First-principles data

compound	symmetry	case	method	remark	isotropic part of the ¹¹⁵In hyperfine interaction [MHz]	anisotropic ¹¹⁵In hyperfine interaction constant b (A∥ = a + 2b) [MHz]
cubic In$_{2}$O$_{3}$	-	Ti$_{In}$-Vac$_{In}$ pair, charge -1, spin 1/2, on the In site with 6 O at a mean 2.18 Å and the In site with 6 O at a mean 2.19 Å, about C1 symmetry, nucleus: In with 6 O at 2.16 to 2.20 Å, 2.2 Å from the atom with the most spin	r²SCAN on HSE06 geometries	this charge is never the stable one; the isotropic part lacks core polarization	-170	-0.63
InGaZnO4	P2/m	Si on Ga's site next to interstitial F, Ga and Zn ordered in rows, charge +1, spin 1/2, about C1 symmetry, nucleus: In with 6 O at 2.15 to 2.25 Å, 4.93 Å from the atom with the most spin	DD-PBE0 on HSE06 geometries	a lower, rearranged state exists; the isotropic part lacks core polarization	-9.91	-0.21